Relaxed structures from a DFT study of these cases:
- N on Si's site with added H near the interface of Si4O5N2 on Si(001)
- N on Si's site near the interface of Si4O5N2 on Si(001)

They can include metastable forms and reference structures, such as a clean host or a free molecule. Learned potentials proposed many of the starting structures, and made any amorphous part.

A periodic cell (H6N23O54Si153, charge +1), relaxed in r2SCAN:
236
Lattice="11.5491 0 0 0 11.5491 0 -0.5436 -0.5228 28.8671" pbc="T T T"
O 10.925 7.314 0.178
O 3.306 11.348 0.335
O 0.399 11.375 0.313
Si 10.304 11.433 0.503
Si 2.203 3.563 0.637
Si 9.306 3.855 0.575
O 5.14 6.044 0.601
Si 4.95 11.268 0.623
Si 4.57 7.558 0.664
Si 5.206 3.294 0.825
Si 9.477 7.467 1.013
Si 2.268 7.617 1.019
Si 1.848 11.375 1.131
Si 9.559 1.808 1.817
O 5.545 8.092 1.86
Si 5.466 5.252 2.04
Si 1.79 5.545 2.009
Si 9.551 9.602 1.967
Si 5.487 1.476 2.146
Si 1.833 1.856 2.24
Si 9.376 5.536 2.232
Si 5.531 9.687 2.294
Si 1.814 9.448 2.391
Si 7.584 1.757 3.273
Si 11.344 1.896 3.42
Si 7.386 5.64 3.417
Si 11.4 5.59 3.425
Si 7.616 9.687 3.398
Si 3.639 5.589 3.503
Si 11.33 9.492 3.526
Si 3.694 1.761 3.635
Si 3.684 9.602 3.749
Si 7.496 3.695 4.744
Si 7.492 7.644 4.71
Si 11.349 -0.06 4.795
Si 7.579 -0.026 4.828
Si 11.343 7.53 4.817
Si 3.688 3.725 4.922
Si 11.36 3.746 4.867
Si 3.688 7.544 4.875
Si 3.631 -0.061 5.058
Si 5.65 -0.072 6.224
Si 9.466 -0.049 6.215
Si 1.726 3.733 6.236
Si 5.64 3.725 6.215
Si 9.403 3.767 6.195
Si 1.723 7.577 6.187
Si 5.631 7.6 6.186
Si 9.396 7.579 6.152
Si 1.654 -0.064 6.259
Si 1.692 9.521 7.532
Si 5.604 9.53 7.547
Si 9.429 9.528 7.522
Si 1.698 1.838 7.612
Si 5.621 1.825 7.591
Si 9.438 1.858 7.599
Si 1.723 5.675 7.582
Si 5.642 5.674 7.558
Si 9.402 5.699 7.594
Si 3.663 1.834 8.893
Si 3.682 5.689 8.901
Si 7.516 9.547 8.916
Si 11.346 9.544 8.908
Si 3.633 9.552 8.857
Si 7.511 1.827 8.97
Si 11.354 1.85 8.985
Si 7.494 5.713 8.999
Si 11.36 5.719 8.97
Si 3.637 -0.082 10.231
Si 3.638 7.645 10.231
Si 7.509 -0.107 10.329
Si 11.343 -0.108 10.316
Si 3.668 3.741 10.259
Si 7.503 3.749 10.315
Si -0.195 3.771 10.327
Si -0.164 7.686 10.325
Si 7.48 7.68 10.336
Si 1.76 -0.085 11.641
Si 5.518 -0.078 11.625
Si 9.443 7.663 11.639
Si 9.433 -0.126 11.7
Si 9.419 3.696 11.659
Si 1.777 3.807 11.653
Si 5.55 3.806 11.658
Si 1.794 7.705 11.7
Si 5.49 7.788 11.654
Si 9.463 5.678 12.865
Si 5.495 5.823 12.892
Si 1.672 1.821 13.02
Si 5.572 1.806 13.011
Si 1.765 5.731 13.009
Si 9.424 1.784 13.074
Si 9.425 9.521 13.094
Si 2.057 9.65 13.118
Si 5.273 9.693 13.145
N 3.657 9.91 13.975
Si 7.491 5.84 14.061
Si 3.614 2.247 14.196
Si -0.222 5.505 14.264
Si 7.464 1.736 14.413
Si 3.683 5.954 14.389
Si -0.06 9.465 14.389
Si -0.203 1.729 14.47
Si 7.403 9.627 14.504
Si 7.299 3.893 15.254
Si -0.114 7.415 15.564
Si 3.563 3.988 15.749
Si 7.48 7.573 15.652
Si -0.143 -0.234 15.828
Si -0.297 3.646 15.818
Si 3.722 10.011 15.791
Si 7.617 -0.066 16.037
Si 3.746 7.605 16.216
H 2.507 1.121 16.662
Si 9.029 3.865 16.725
Si 5.618 4.431 16.792
Si 9.474 7.097 16.805
Si 1.934 -0.262 16.887
Si 1.643 6.866 17.024
Si 1.633 4.381 17.08
Si 5.785 6.758 17.06
Si 5.574 -0.304 17.254
N 9.274 5.421 17.416
Si 9.68 -0.089 17.476
O 8.259 2.702 17.674
N 5.589 1.182 18.301
O 5.973 3.806 18.295
O 1.273 7.801 18.321
O 5.405 9.954 18.3
N 9.775 7.602 18.447
O 10.193 1.092 18.514
Si 6.856 2.452 18.491
O 1.979 3.607 18.485
O 9.459 10.188 18.462
O 6.315 6.848 18.599
Si 9.71 5.97 18.965
Si 1.855 -0.172 19.305
O 11.145 5.397 19.459
Si 9.379 8.902 19.454
N 3.561 -0.221 19.599
O 3.401 8.563 19.612
Si 4.429 9.826 19.622
Si 4.531 1.211 19.727
N 1.05 1.387 19.832
Si 1.787 8.3 19.763
Si 10.868 1.275 19.997
O 7.402 2.162 19.975
Si 1.928 2.943 19.971
Si 7.167 6.985 19.967
N 7.799 8.598 20.048
N 1.182 9.93 20.084
N 8.516 5.862 20.158
N 3.485 2.428 20.503
O 1.371 7.013 20.74
Si 0.454 5.612 20.833
O 10.364 9.001 20.792
O 7.563 11.155 20.792
O 10.598 -0.038 20.887
O 10.181 2.47 20.865
O 1.327 4.191 20.924
O 5.401 9.611 20.893
H 6.176 6.763 21.018
Si 7.016 9.669 21.109
Si 7.059 1.103 21.172
Si -0.109 10.173 21.203
N 5.378 1.084 21.273
Si 9.039 5.586 21.766
Si 3.898 1.542 22.025
H 2.917 0.454 22.059
N 10.772 5.793 22.053
Si 9.276 2.617 22.236
O 8.632 4.094 22.233
O 8.01 1.603 22.375
O 8.129 6.649 22.586
O 7.354 9.226 22.639
O 0.525 10.388 22.687
O 5.666 7.397 23.387
Si 7.256 7.772 23.35
O 10.191 2.382 23.535
O 3.982 2.001 23.589
Si 10.981 6.133 23.738
H 1.26 4.683 23.784
O 10.816 7.724 24.067
Si 1.021 10.89 24.18
N 0.885 5.448 24.33
O 3.245 8.082 24.342
O 2.535 -0.078 24.359
H 7.099 4.347 24.372
O 9.667 5.51 24.483
O 0.087 0.557 24.675
Si 4.722 7.502 24.701
Si 3.608 1.033 24.89
Si 10.497 1.661 24.947
N 7.857 7.725 24.949
N 0.89 9.473 25.123
N 7.126 4.938 25.19
Si 8.405 6.063 25.347
Si 10.916 8.743 25.338
O 4.938 0.272 25.415
O 4.612 6.021 25.391
O 9.802 9.908 25.428
Si 2.213 8.499 25.546
O 9.215 0.915 25.598
N 5.392 8.615 25.831
O 10.977 2.81 25.967
Si 1.367 5.551 25.985
Si 7.074 8.823 26.048
N 7.285 10.546 26.029
O 3.054 1.965 26.093
Si 5.747 5.141 26.182
O 1.826 7.08 26.23
Si 8.913 11.009 26.241
O 2.494 4.473 26.409
Si 5.948 -0.079 26.654
O 10.888 7.909 26.718
O 2.971 9.387 26.653
N 5.113 3.667 26.8
Si 3.419 3.282 27.006
N 0.021 5.26 27.029
N 8.884 6.141 26.973
Si 4.464 9.11 27.176
O 6.507 1.298 27.308
Si -0.389 3.619 27.349
O 6.303 6.034 27.433
Si 10.473 6.514 27.442
O 7.468 8.381 27.567
O 9.238 11.015 27.835
Si 6.096 2.752 27.931
N 5.105 10.551 27.884
Si 7.635 6.795 27.963
O 0.739 2.821 28.178
O 4.385 7.907 28.235
O 9.916 3.599 28.35
O 7.448 3.454 28.474
H 1.21 7.355 28.533
N 3.202 2.979 28.724

A periodic cell (H6N23O54Si153, net moment 1 μB), relaxed in r2SCAN:
236
Lattice="11.5491 0 0 0 11.5491 0 -0.5436 -0.5228 28.8671" pbc="T T T"
O 10.916 7.303 0.166
O 0.399 11.377 0.312
O 3.305 11.351 0.335
Si 10.303 11.432 0.51
Si 9.302 3.852 0.574
O 5.143 6.04 0.602
Si 4.949 11.268 0.629
Si 2.199 3.566 0.653
Si 4.572 7.554 0.663
Si 5.198 3.292 0.831
Si 9.472 7.464 1.007
Si 2.271 7.612 1.023
Si 1.848 11.376 1.134
Si 9.562 1.807 1.824
O 5.552 8.091 1.851
Si 5.468 5.25 2.044
Si 1.793 5.544 2.023
Si 9.554 9.597 1.968
Si 5.489 1.474 2.151
Si 9.379 5.533 2.231
Si 1.836 1.853 2.251
Si 5.535 9.684 2.294
Si 1.817 9.447 2.389
Si 7.588 1.752 3.285
Si 11.347 1.891 3.431
Si 7.391 5.631 3.423
Si 11.401 5.586 3.433
Si 7.618 9.68 3.399
Si 3.646 5.585 3.513
Si 11.336 9.484 3.526
Si 3.698 1.756 3.646
Si 3.688 9.596 3.749
Si 7.498 7.638 4.715
Si 11.356 -0.071 4.8
Si 7.585 -0.039 4.834
Si 7.505 3.691 4.759
Si 11.351 7.527 4.823
Si 3.696 3.721 4.934
Si 11.366 3.743 4.88
Si 3.696 7.542 4.881
Si 3.638 -0.071 5.064
Si 5.657 -0.086 6.233
Si 9.474 -0.069 6.221
Si 5.647 3.718 6.231
Si 9.414 3.761 6.214
Si 1.732 7.571 6.195
Si 5.638 7.593 6.192
Si 9.405 7.572 6.155
Si 1.662 -0.077 6.266
Si 1.735 3.727 6.251
Si 1.704 9.511 7.545
Si 9.442 9.51 7.54
Si 1.712 1.824 7.621
Si 5.629 1.81 7.6
Si 9.451 1.835 7.6
Si 1.736 5.675 7.596
Si 5.65 5.675 7.572
Si 9.416 5.707 7.607
Si 5.613 9.518 7.561
Si 3.675 1.815 8.91
Si 3.693 5.682 8.922
Si 3.644 9.543 8.877
Si 7.525 9.528 8.932
Si 11.363 9.525 8.929
Si 7.528 1.808 8.968
Si 11.365 1.826 8.987
Si 7.508 5.713 9.009
Si 11.372 5.716 8.986
Si -0.174 -0.127 10.335
Si 3.656 -0.1 10.261
Si 7.52 -0.125 10.336
Si 3.679 3.731 10.264
Si 7.511 3.739 10.295
Si -0.18 3.754 10.313
Si 3.652 7.641 10.259
Si -0.131 7.68 10.368
Si 7.48 7.674 10.374
Si 1.769 3.74 11.642
Si 9.428 3.686 11.633
Si 5.585 3.759 11.641
Si 1.783 -0.105 11.686
Si 5.545 -0.094 11.652
Si 9.451 -0.136 11.698
Si 9.459 7.658 11.663
Si 5.484 7.774 11.713
Si 1.836 7.688 11.768
Si 9.469 5.654 12.861
Si 5.504 5.761 12.878
Si 1.743 1.823 13.038
Si 5.549 1.816 13.001
Si 1.768 5.655 12.992
Si 9.433 1.785 13.053
Si 9.451 9.525 13.113
Si 2.108 9.652 13.203
Si 5.296 9.7 13.213
Si 7.495 5.808 14.052
N 3.708 9.98 14.101
Si -0.216 5.465 14.254
Si -0.186 1.719 14.42
Si 7.466 1.726 14.37
Si 3.659 1.792 14.415
Si 3.685 5.681 14.362
Si -0.034 9.459 14.42
Si 7.43 9.636 14.528
Si 7.306 3.867 15.258
Si -0.119 7.384 15.541
Si 3.725 11.216 15.48
Si 7.491 7.558 15.627
Si 3.588 3.768 15.747
Si -0.186 -0.207 15.818
Si -0.29 3.607 15.812
Si 7.618 -0.032 16.046
Si 3.713 7.349 16.052
Si 9.042 3.849 16.718
Si 5.601 4.393 16.791
Si 9.478 7.08 16.78
Si 1.835 -0.014 16.927
H 2.091 1.47 16.976
Si 5.783 6.735 17.001
Si 1.635 6.809 16.979
Si 1.666 4.315 17.056
Si 5.546 -0.158 17.2
N 9.278 5.411 17.404
Si 9.664 -0.07 17.475
O 8.277 2.711 17.707
O 5.317 10.022 18.138
N 5.598 1.249 18.331
O 6.01 3.86 18.324
O 1.302 7.761 18.279
N 9.784 7.597 18.424
O 10.195 1.091 18.535
Si 6.874 2.499 18.526
O 1.955 3.629 18.524
O 9.478 10.192 18.452
O 6.285 6.88 18.554
Si 9.707 5.968 18.945
Si 1.839 -0.149 19.307
Si 9.392 8.899 19.425
O 11.133 5.392 19.461
O 3.398 8.59 19.545
Si 4.414 9.861 19.506
N 3.55 -0.184 19.579
Si 4.524 1.241 19.735
Si 1.791 8.302 19.712
N 1.039 1.4 19.883
Si 7.152 7.002 19.915
Si 10.86 1.272 20.019
O 7.405 2.204 20.017
Si 1.911 2.957 19.999
N 7.804 8.609 20.006
N 8.5 5.875 20.133
N 1.178 9.926 20.058
N 3.474 2.445 20.53
O 1.366 7.028 20.714
O 7.567 -0.371 20.785
Si 0.446 5.629 20.824
O 10.364 8.988 20.776
O 5.41 9.642 20.761
O 10.596 -0.049 20.903
O 10.165 2.462 20.888
O 1.315 4.209 20.955
H 6.167 6.79 20.975
Si 7.008 9.685 21.05
Si 7.052 1.118 21.184
Si -0.105 10.157 21.186
N 5.371 1.094 21.285
Si 9.021 5.601 21.741
Si 3.889 1.545 22.033
N 10.755 5.816 22.04
H 2.919 0.448 22.067
Si 9.254 2.628 22.246
O 8.619 4.11 22.221
O 7.993 1.61 22.403
O 8.107 6.655 22.57
O 7.298 9.227 22.59
O 0.539 10.359 22.673
Si 7.228 7.781 23.32
O 5.64 7.395 23.379
O 3.966 2.005 23.6
O 10.163 2.412 23.555
Si 10.964 6.143 23.724
H 1.257 4.707 23.758
O 10.801 7.732 24.065
Si 1.012 10.882 24.163
N 0.867 5.453 24.319
O 3.229 8.085 24.342
O 2.521 -0.078 24.366
H 7.075 4.369 24.352
O 9.651 5.52 24.472
O 0.064 0.549 24.634
Si 4.707 7.504 24.698
Si 3.594 1.033 24.895
Si 10.491 1.661 24.944
N 7.836 7.739 24.922
N 0.879 9.476 25.125
N 7.11 4.948 25.179
Si 8.388 6.078 25.327
Si 10.906 8.746 25.337
O 4.925 0.27 25.417
O 4.597 6.024 25.393
O 9.79 9.909 25.433
Si 2.199 8.499 25.549
O 9.215 0.917 25.61
N 5.379 8.62 25.824
O 11.001 2.789 25.972
Si 1.353 5.548 25.975
Si 7.061 8.83 26.033
N 7.276 10.553 26.026
O 3.044 1.961 26.104
Si 5.735 5.144 26.179
O 1.815 7.075 26.226
Si 8.905 11.011 26.249
O 2.48 4.468 26.402
Si 5.937 -0.077 26.655
O 10.884 7.908 26.715
O 2.96 9.383 26.658
N 5.102 3.671 26.8
Si 3.408 3.283 27.01
N 0.007 5.255 27.016
N 8.871 6.153 26.953
Si 4.456 9.11 27.176
O 6.495 1.302 27.306
Si -0.394 3.614 27.348
O 6.295 6.036 27.428
Si 10.461 6.51 27.43
O 7.458 8.384 27.551
O 9.23 11.011 27.842
Si 6.084 2.755 27.935
N 5.098 10.55 27.884
Si 7.628 6.8 27.954
O 0.726 2.829 28.199
O 4.381 7.9 28.229
O 9.892 3.593 28.325
O 7.435 3.454 28.483
H 1.208 7.338 28.535
N 3.193 2.983 28.728

A periodic cell (H6N23O54Si153, net moment 1 μB), relaxed in r2SCAN:
236
Lattice="11.5491 0 0 0 11.5491 0 -0.5436 -0.5228 28.8671" pbc="T T T"
O 10.906 7.294 0.165
O 0.382 11.349 0.308
O 3.288 11.322 0.328
Si 10.287 11.419 0.503
Si 9.292 3.842 0.573
O 5.13 6.021 0.593
Si 4.932 11.249 0.625
Si 2.186 3.552 0.651
Si 4.556 7.534 0.654
Si 5.185 3.279 0.825
Si 9.46 7.445 1.006
Si 2.255 7.585 1.021
Si 1.831 11.349 1.129
Si 9.544 1.789 1.819
O 5.534 8.069 1.843
Si 5.451 5.233 2.038
Si 1.773 5.519 2.028
Si 9.533 9.578 1.963
Si 5.465 1.454 2.138
Si 1.817 1.828 2.24
Si 9.361 5.515 2.234
Si 5.513 9.66 2.29
Si 1.797 9.419 2.386
Si 7.56 1.719 3.267
Si 11.329 1.86 3.427
Si 7.366 5.605 3.418
Si 11.379 5.552 3.444
Si 7.595 9.65 3.395
Si 3.629 5.556 3.511
Si 11.314 9.453 3.524
Si 3.678 1.723 3.637
Si 3.668 9.563 3.746
Si 7.459 3.649 4.737
Si 7.468 7.607 4.712
Si 7.554 -0.067 4.824
Si 11.324 7.496 4.827
Si 11.332 11.446 4.798
Si 3.671 3.684 4.926
Si 11.337 3.7 4.889
Si 3.672 7.51 4.882
Si 3.615 11.446 5.058
Si 9.439 -0.107 6.208
Si 5.614 3.673 6.23
Si 9.352 3.699 6.188
Si 1.707 7.532 6.197
Si 9.369 7.529 6.152
Si 5.612 7.556 6.198
Si 5.63 11.425 6.232
Si 1.641 -0.114 6.262
Si 1.718 3.681 6.252
Si 1.678 9.475 7.543
Si 9.393 9.476 7.527
Si 1.693 1.777 7.627
Si 5.591 1.765 7.608
Si 9.387 1.786 7.597
Si 1.713 5.629 7.593
Si 5.614 5.628 7.57
Si 9.353 5.633 7.569
Si 5.583 9.483 7.567
Si 3.652 1.748 8.94
Si 11.316 1.798 8.949
Si 3.669 5.64 8.936
Si 11.306 5.617 8.92
Si 3.615 9.498 8.886
Si 7.489 9.49 8.947
Si 11.316 9.489 8.898
Si 7.471 1.732 9
Si 7.469 5.653 9.007
Si 11.302 7.577 10.242
Si 3.625 -0.173 10.31
Si 11.297 -0.141 10.281
Si -0.188 3.697 10.314
Si 3.668 3.677 10.272
Si 7.498 3.678 10.3
Si 3.623 7.607 10.278
Si 7.43 7.622 10.365
Si 7.425 11.35 10.408
Si 1.686 -0.135 11.632
Si 9.424 3.649 11.633
Si 5.577 3.671 11.645
Si 1.674 7.539 11.606
Si 9.415 7.619 11.631
Si 9.409 -0.14 11.694
Si 1.771 3.662 11.662
Si 5.466 7.723 11.751
Si 5.449 11.303 11.811
Si 9.479 5.628 12.842
Si 5.532 5.686 12.848
Si 1.592 9.475 12.905
Si 5.558 1.743 13.032
Si 1.765 5.61 12.968
Si 1.758 1.738 13.068
Si 9.445 1.772 13.082
Si 9.39 9.508 13.066
Si 5.405 9.503 13.473
Si 7.518 5.796 14.037
Si -0.207 5.47 14.243
Si 3.718 5.757 14.313
Si 3.695 1.645 14.45
Si 7.479 1.732 14.401
Si -0.208 9.446 14.381
Si -0.159 1.73 14.456
Si 7.536 9.638 14.548
N 4.23 9.428 14.898
Si 7.339 3.884 15.281
Si -0.086 7.403 15.511
Si 7.59 7.558 15.599
Si 3.654 3.782 15.706
Si 3.912 7.782 15.735
Si 3.884 11.049 15.712
Si -0.14 -0.226 15.808
Si -0.23 3.656 15.834
Si 7.67 -0.013 16.073
Si 9.089 3.878 16.735
Si 5.625 4.484 16.788
Si 1.826 7.044 16.819
Si 9.546 7.098 16.78
Si 1.887 -0.07 16.945
H 2.171 1.412 16.899
Si 5.811 6.856 16.933
Si 1.792 4.421 17.016
Si 5.634 -0.099 17.313
N 9.31 5.444 17.404
Si 9.721 -0.044 17.471
O 8.315 2.776 17.755
O 1.445 7.889 18.184
O 6.043 3.955 18.324
O 5.44 10.079 18.261
N 5.658 1.333 18.386
N 9.813 7.637 18.426
O 10.247 1.13 18.518
O 2.023 3.743 18.506
O 6.304 6.988 18.5
O 9.51 10.234 18.463
Si 6.908 2.598 18.571
Si 9.716 6.006 18.945
Si 1.881 -0.092 19.312
O 11.14 5.419 19.45
Si 9.415 8.939 19.428
N 3.593 -0.123 19.597
O 3.455 8.65 19.59
Si 4.468 9.922 19.579
Si 1.842 8.367 19.672
Si 4.562 1.31 19.764
N 1.084 1.476 19.856
Si 7.155 7.066 19.881
Si 10.906 1.325 20.004
Si 1.955 3.037 19.974
N 7.825 8.664 20.017
O 7.418 2.306 20.072
N 8.497 5.923 20.117
N 1.215 9.977 20.05
N 3.507 2.517 20.536
O 1.371 7.083 20.635
O 7.585 -0.308 20.799
Si 0.461 5.683 20.798
O 10.392 9.035 20.774
O 10.655 0.003 20.891
O 10.195 2.502 20.878
O 1.344 4.274 20.938
H 6.159 6.839 20.929
O 5.436 9.699 20.854
Si 7.046 9.74 21.08
Si 7.071 1.182 21.211
Si -0.07 10.196 21.176
N 5.39 1.155 21.32
Si 9.031 5.644 21.722
Si 3.899 1.608 22.048
N 10.77 5.867 22.02
H 2.914 0.523 22.062
Si 9.288 2.668 22.24
O 8.653 4.149 22.205
O 8.027 1.652 22.425
O 8.111 6.685 22.558
O 7.357 9.268 22.613
O 0.559 10.378 22.67
Si 7.247 7.813 23.321
O 5.655 7.438 23.366
O 10.199 2.441 23.548
O 3.968 2.04 23.623
Si 10.969 6.162 23.713
H 1.238 4.701 23.753
O 10.807 7.747 24.068
Si 1.019 10.894 24.163
H 7.08 4.373 24.339
N 0.866 5.46 24.31
O 3.234 8.09 24.334
O 2.528 -0.064 24.359
O 9.653 5.535 24.454
O 0.067 0.557 24.637
Si 4.716 7.513 24.684
Si 3.595 1.045 24.901
Si 10.493 1.671 24.936
N 7.843 7.745 24.926
N 0.883 9.487 25.124
N 7.115 4.946 25.171
Si 8.391 6.081 25.319
Si 10.909 8.757 25.342
O 4.922 0.276 25.42
O 4.608 6.025 25.364
O 9.792 9.918 25.433
Si 2.201 8.502 25.539
O 9.209 0.924 25.586
N 5.382 8.616 25.826
O 10.99 2.794 25.975
Si 1.348 5.55 25.967
Si 7.063 8.83 26.038
N 7.273 10.553 26.026
O 3.035 1.961 26.113
Si 5.735 5.142 26.165
O 1.81 7.079 26.214
Si 8.901 11.022 26.239
O 2.478 4.474 26.397
Si 5.931 -0.081 26.658
O 10.881 7.915 26.719
O 2.962 9.381 26.65
N 5.096 3.673 26.795
N 8.87 6.151 26.946
Si 3.401 3.287 27.01
N 0.004 5.258 27.013
Si 4.453 9.099 27.174
O 6.489 1.298 27.308
Si -0.403 3.618 27.35
O 6.29 6.034 27.416
Si 10.457 6.513 27.428
O 7.457 8.38 27.556
O 9.223 11.026 27.833
Si 6.075 2.753 27.931
Si 7.624 6.792 27.948
N 5.093 10.539 27.884
O 0.716 2.826 28.195
O 4.365 7.887 28.223
O 9.887 3.599 28.331
O 7.427 3.45 28.479
H 1.194 7.306 28.532
N 3.181 2.98 28.725

A periodic cell (H6N23O54Si153, charge -1), relaxed in r2SCAN:
236
Lattice="11.5491 0 0 0 11.5491 0 -0.5436 -0.5228 28.8671" pbc="T T T"
O 10.908 7.276 0.146
O 0.396 11.326 0.303
O 3.303 11.299 0.335
Si 10.301 11.404 0.5
Si 9.299 3.827 0.558
O 5.164 6.006 0.602
Si 4.948 11.236 0.636
Si 2.187 3.55 0.669
Si 4.578 7.515 0.657
Si 5.182 3.271 0.829
Si 9.468 7.428 0.996
Si 2.277 7.555 1.027
Si 1.844 11.326 1.13
Si 9.562 1.771 1.812
O 5.564 8.055 1.836
Si 5.476 5.213 2.05
Si 9.553 9.556 1.962
Si 5.483 1.443 2.138
Si 1.793 5.5 2.053
Si 1.835 1.804 2.24
Si 9.385 5.495 2.224
Si 5.538 9.642 2.297
Si 1.817 9.394 2.385
Si 7.586 1.688 3.27
Si 11.349 1.825 3.422
Si 7.403 5.564 3.433
Si 7.621 9.617 3.402
Si 3.656 5.527 3.526
Si 11.394 5.524 3.452
Si 11.336 9.419 3.521
Si 3.695 1.692 3.64
Si 3.689 9.53 3.747
Si 7.505 7.572 4.723
Si 7.507 3.604 4.756
Si 11.35 7.466 4.832
Si 7.585 11.447 4.83
Si 11.36 11.409 4.794
Si 3.7 3.647 4.935
Si 11.365 3.658 4.884
Si 3.7 7.48 4.893
Si 3.642 11.411 5.061
Si 5.651 3.623 6.233
Si 9.411 3.633 6.216
Si 1.733 7.495 6.204
Si 5.645 7.515 6.203
Si 9.408 7.491 6.169
Si 5.659 11.382 6.233
Si 9.477 11.393 6.212
Si 1.738 3.635 6.252
Si 1.666 11.391 6.263
Si 9.443 9.44 7.55
Si 1.719 1.73 7.63
Si 5.631 1.715 7.614
Si 9.454 1.706 7.635
Si 1.739 5.581 7.588
Si 5.656 5.579 7.565
Si 9.415 5.581 7.571
Si 1.709 9.436 7.555
Si 5.618 9.441 7.573
Si 3.679 1.702 8.93
Si 3.699 5.572 8.912
Si 11.356 5.572 8.95
Si 3.648 9.449 8.892
Si 7.53 9.448 8.949
Si 11.366 9.442 8.94
Si -0.164 1.686 9.016
Si 7.517 1.667 9.003
Si 7.529 5.587 8.983
Si 3.66 7.526 10.246
Si -0.164 3.626 10.312
Si 3.69 3.622 10.267
Si 7.532 3.62 10.286
Si -0.181 7.536 10.291
Si 7.515 7.549 10.322
Si 3.658 11.341 10.304
Si -0.125 11.298 10.418
Si 7.474 11.3 10.427
Si 1.78 3.556 11.648
Si 5.611 3.603 11.626
Si 9.447 3.604 11.632
Si 1.754 7.476 11.644
Si 5.548 7.624 11.64
Si 9.456 -0.188 11.726
Si 9.461 7.595 11.653
Si 1.858 11.25 11.816
Si 5.468 11.276 11.793
Si 5.548 5.623 12.808
Si 9.487 5.587 12.839
Si 1.759 5.5 12.933
Si 1.807 1.688 13.123
Si 5.542 1.712 13.055
Si 9.458 1.743 13.095
Si 9.442 9.48 13.117
Si 2.09 9.249 13.179
Si 5.243 9.373 13.271
Si 7.516 5.767 14.023
N 3.655 8.809 14.01
Si -0.204 5.427 14.24
Si 3.708 5.593 14.248
Si 7.474 1.729 14.4
Si -0.038 9.418 14.396
Si -0.153 1.696 14.472
Si 3.716 1.766 14.544
Si 7.409 9.643 14.53
Si 7.316 3.878 15.301
Si 3.717 7.615 15.445
Si -0.128 7.37 15.503
Si 7.543 7.566 15.55
Si 3.628 3.805 15.748
Si -0.102 -0.248 15.844
Si 3.864 -0.193 15.791
Si -0.245 3.633 15.851
Si 7.606 0.012 16.085
Si 9.49 7.121 16.745
Si 9.067 3.889 16.753
Si 5.598 4.531 16.804
Si 5.732 6.917 16.842
Si 1.768 6.994 16.791
Si 1.88 0.236 16.973
H 1.73 1.734 16.994
Si 1.756 4.446 17.039
Si 5.56 0.068 17.34
N 9.275 5.472 17.386
Si 9.706 -0.013 17.454
O 8.303 2.833 17.827
O 1.492 7.938 18.123
O 5.413 10.229 18.29
O 6.053 4.071 18.355
O 6.257 7.102 18.418
N 9.764 7.681 18.39
O 10.246 1.156 18.518
N 5.66 1.448 18.49
O 9.474 10.285 18.467
Si 6.893 2.702 18.647
O 2.015 3.821 18.551
Si 9.676 6.052 18.917
Si 1.866 0.016 19.309
O 11.101 5.474 19.434
Si 9.382 8.98 19.407
Si 1.832 8.441 19.614
O 3.442 8.737 19.59
Si 4.445 10.021 19.591
N 3.565 -0.031 19.668
Si 4.543 1.396 19.825
Si 7.099 7.135 19.814
N 1.054 1.561 19.915
Si 10.882 1.37 20.013
Si 1.928 3.112 20.015
N 7.791 8.721 20.008
N 1.183 10.045 19.986
N 8.448 5.981 20.086
O 7.388 2.425 20.162
N 3.479 2.603 20.599
O 1.332 7.163 20.587
O 10.374 9.069 20.744
O 7.55 -0.235 20.824
Si 0.429 5.764 20.772
O 10.64 0.045 20.908
O 10.151 2.537 20.885
H 6.102 6.887 20.859
O 5.412 9.76 20.868
O 1.312 4.365 20.961
Si 7.02 9.802 21.076
Si -0.081 10.229 21.137
Si 7.037 1.254 21.256
N 5.358 1.227 21.39
Si 8.993 5.697 21.686
N 10.733 5.931 21.994
H 2.862 0.607 22.107
Si 3.86 1.678 22.096
Si 9.259 2.717 22.249
O 8.636 4.205 22.199
O 8.003 1.702 22.476
O 8.077 6.723 22.543
O 7.339 9.312 22.609
O 0.574 10.366 22.635
Si 7.228 7.854 23.306
O 5.637 7.468 23.359
O 10.176 2.496 23.559
O 3.933 2.087 23.681
H 1.263 4.778 23.686
Si 10.944 6.188 23.688
O 10.783 7.769 24.06
Si 1.01 10.893 24.129
H 7.061 4.401 24.314
N 0.842 5.477 24.284
O 3.223 8.104 24.333
O 2.511 -0.057 24.372
O 9.638 5.556 24.441
O 0.037 0.553 24.57
Si 4.706 7.529 24.68
Si 3.572 1.053 24.924
Si 10.489 1.68 24.915
N 7.825 7.766 24.914
N 0.874 9.496 25.113
N 7.102 4.959 25.156
Si 8.374 6.101 25.299
Si 10.9 8.769 25.335
O 4.904 0.278 25.43
O 4.599 6.037 25.356
O 9.783 9.928 25.434
Si 2.188 8.507 25.537
O 9.213 0.937 25.591
N 5.371 8.626 25.828
Si 1.334 5.55 25.94
O 11.038 2.766 25.97
Si 7.054 8.841 26.037
N 7.268 10.564 26.031
O 3.018 1.946 26.158
Si 5.725 5.149 26.155
O 1.799 7.077 26.201
Si 8.898 11.033 26.239
O 2.463 4.471 26.379
Si 5.921 -0.077 26.661
O 10.878 7.918 26.709
O 2.947 9.373 26.661
N 5.085 3.681 26.794
N 8.859 6.163 26.926
Si 3.389 3.294 27.017
N -0.01 5.252 26.986
Si 4.443 9.097 27.18
O 6.479 1.303 27.308
Si -0.401 3.611 27.336
O 6.285 6.037 27.407
Si 10.45 6.511 27.406
O 7.449 8.383 27.554
O 9.23 11.024 27.833
Si 6.063 2.758 27.932
Si 7.62 6.794 27.94
N 5.092 10.534 27.887
O 0.703 2.843 28.221
O 4.364 7.879 28.225
O 9.857 3.575 28.276
O 7.411 3.45 28.497
H 1.213 7.259 28.536
N 3.176 2.994 28.735
